Calculated properties

Crystal	Case	Functional	Remark	O 1s chemical shift referenced to the oxygen atom bonded to 2 H in the free H2O molecule [eV]	O 1s initial-state shift vs. O bound to 2 H in H2O(g) [eV]	O 1s core-level shift minus its initial-state part, relative to O bonded to 2 H in gas-phase H2O [eV]
amorphous InGaZnO4 with 6.9 OH per nm²	O atom (in C5H14NOSn; bonded to H and Sn; donating an H bond to O) of the adsorbed product of the step O-Sn(iPr)(NMe2)2* + H2O → O-Sn(iPr)(NMe2)(OH)* + HNMe2 (earlier: Sn(iPr)(NMe2)3 binds at O-H and loses NMe2 as HNMe2), coverage 0.86 per nm²	r2SCAN ΔSCF on r2SCAN+rVV10 geometries	not checked against measurements; one small patch, and a learned potential made the glass; the surface is metastable, as it has a lower form; the product may have lower forms	-4.34	-0.88	-3.46